Within r2SCAN+rVV10, U3HfSb5 (space group P6_3/mcm) is found to have a site magnetic moment (max.) of 2.53 Bohr magnetons, a volume magnetization μ_0M of 0.40 T, an absolute value of the spin polarization at E_F of 65 % and an energy advantage of parallel spin alignment over the best alternative arrangement of 8 meV per magnetic atom.